Simulation summary

HgB2SnO6 (R-3) / evGW0@r2SCAN / calculated widest DOS gap near the Fermi level E_F 4.021 eV / calculated HOMO-LUMO gap 4.021 eV
Sr3Bi2Se6 (R-3m), neutral Sr-on-Bi antisite, 33-atom cell / vdW-DF-cx / calculated widest DOS gap near the Fermi level E_F 0.698 eV / calculated HOMO-LUMO gap 0.000 eV
Ca2Pd6As3 (P-62m, #189) / DFT (PBEsol) / near-Fermi-level density of states (DOS, window half-width ≈ 0.4 eV) 0.362 states/eV per atom / VRH shear modulus G 35.99 GPa / modulus of elasticity (Hill average) 97.54 GPa / elastic stiffness coefficient c11 159.8 GPa / elastic stiffness coefficient c12 98.11 GPa / elastic stiffness coefficient c13 79.85 GPa
MgHfCuZn (F-43m), (110) surface, 4.5 Å film / DFT (PBEsol) / surface energy per unit area 1.40 J/m^2
Sc2IrCrO8 (Cmmm, #65), neutral vacancy on the O sublattice (next to 1 Cr and 2 Sc), pure-element reservoirs, 24-atom supercell / DFT (PBEsol) (remark: doubtful) / defect formation energy 2.08 eV
Fe4Ni5(010) (Immm, #71), 4.4 Å thick layer / r2SCAN meta-GGA (remark: doubtful: a label or description may not fit the structure that was computed) / WF 4.14 eV
ordered Ta0.5Nb0.5Ru2Rh (Pmm2, #25), Ir at the Ru position (site 4 of 4), substituted fraction x = 1/16 / HSE06 hybrid DFT / near-Fermi-level density of states (DOS, window half-width ≈ 0.4 eV) 0.680 states/eV per atom
SrRh2 (P63/mmc), Ag substituting for Rh (site 1 of 2), 12.5% Ag / LAK / near-Fermi-level density of states (DOS, window half-width ≈ 0.4 eV) 0.873 states/eV per atom
Bi4Si3O12 (I-43d), Be substituting for Si, 1 in 6 / DFT-LDA (remark: doubtful: it includes the strain energy of another functional's geometry) / substitution energy E_sub 5.44 eV
Li4V4Os4SnPb3 (P-43m, #215) / PET-MAD-S 1.6+D3(BJ) (machine-learned potential) / K_0 163 GPa
SrRh5P2 (Immm, #71) / PET-OMat-S (machine-learned potential) / average volume per atom 16.1 Å³ per atom
BaBi2O6 (P-31m, #162) / DFT (PBEsol) / elastic stiffness coefficient c33 79.62 GPa / elastic stiffness coefficient c44 29.36 GPa / Poisson's ratio (Voigt–Reuss–Hill average) 0.319 / longitudinal wave speed c_L in a polycrystal 4.084 km s⁻¹ / transverse elastic wave velocity in the polycrystal 2.105 km s⁻¹ / Debye temperature derived from elastic moduli 271.3 K
SnTaO3 (C2), Al substituting for Sn (site 2 of 2), 1 in 6 / HSE06 hybrid DFT / calculated HOMO-LUMO gap 0.000 eV
ordered Mg0.4Zn0.6Se0.4Te0.6(11-20) (R3m, #160), 6.4 Å thick layer / HISS+SOC (remark: doubtful: it includes the strain energy of another functional's geometry) / surface energy per unit area 0.37 J/m^2
PtAg(010) (Pmmn, #59), 4.7 Å thick layer / HSE06 hybrid DFT / calculated E_gap 0.00 eV
Ba2Cu3O5 (Cmmm, #65), neutral vacancy on the Cu sublattice (site 2 of 2), calculated in a cell of 50 atoms / DFT (PBEsol) / near-Fermi-level density of states (DOS, window half-width ≈ 0.4 eV) 0.317 states/eV per atom
PdNi2Al3 (P4/mmm), (101) surface, 13.8 Å film / DFT (PBEsol) / calculated E_gap 0.00 eV
Zr3Co2Ga4 (P-6, #174), Mn at the Co position (next to 3 Ga and 6 Zr), substituted fraction x = 1/6 / r2SCAN meta-GGA / substitution energy E_sub 1.03 eV
Rb2PdHg2Cl8 (C2/m, #12), F at the Cl position (1-fold site), substituted fraction x = 1/16 / r2SCAN meta-GGA / substitution energy E_sub -1.00 eV
ordered HgSe0.5Te0.5(110) (Pmn21, #31), 4.0 Å thick layer / DFT (PBEsol) / surface energy per unit area 0.24 J/m^2
ordered Mg0.2Hg0.4Zn0.4Se (I-4m2, #119) / HSE06 hybrid DFT / average volume per atom 26.2 Å³ per atom
HfSn2Se6 (P-31m, #162), isolated sheet, thickness of 2 layers / r2SCAN+D3(BJ) / CBM depth below vacuum 5.73 eV
YPt3P (I4mm, #107), neutral Y antisite on the Pt site (12-fold site), pure-element reservoirs, 25-atom supercell / r2SCAN-L (remark: doubtful: it includes the strain energy of another functional's geometry) / defect formation energy 0.07 eV
HfNbSn (I4/mmm), (001) surface, 15.2 Å film / BEEF-vdW / near-Fermi-level density of states (DOS, window half-width ≈ 0.2 eV) 0.520 states/eV per atom
AuSn2Bi(11-20) (R3m, #160), 8.5 Å thick layer / r2SCAN meta-GGA / surface energy per unit area 0.40 J/m^2
ordered In0.4Al0.6As0.8Sb0.2 (I-4m2, #119), Te at the As position (site 2 of 2), substituted fraction x = 1/12 / PET-OMAD-S (machine-learned potential) / substitution energy E_sub 0.15 eV
TiVO3 (R3c), Mg substituting for V, 1 in 8 / HSE06 hybrid DFT / calculated widest DOS gap near the Fermi level E_F 1.020 eV / calculated HOMO-LUMO gap 1.020 eV / total magnetization of the cell 3 Bohr magnetons / maximum local spin moment 2.324 Bohr magnetons
MgNiZn11 (P-1, #2), Co at the Zn position (next to 10 Zn), substituted fraction x = 1/22 / BEEF-vdW / near-Fermi-level density of states (DOS, window half-width ≈ 0.4 eV) 0.339 states/eV per atom
FeNbGe2 (P4/nmm), Mo substituting for Nb, 1 in 8 / r2SCAN+rVV10 / near-Fermi-level density of states (DOS, window half-width ≈ 0.4 eV) 0.386 states/eV per atom / spin polarization near the Fermi level -38.56 % / total magnetization of the cell 23.31 Bohr magnetons / maximum local spin moment 2.865 Bohr magnetons
Cd2Zn3S2Se3 (Imm2), neutral S-on-Se antisite (next to 4 Zn), 30-atom cell, from the pure elements / r2SCAN+D3(BJ)-ATM+SOC (remark: doubtful: it includes the strain energy of another functional's geometry) / defect formation energy -0.29 eV
ordered Hf0.25Ti0.75ZrO (P3m1, #156) / PBEsol+U / calculated E_gap 0.00 eV
hafnium indium carbide (Hf2InC) (R3m, #160), (11-20) surface plane, 9.8 Å thick layer / DFT (PBEsol) / surface energy per unit area 2.38 J/m^2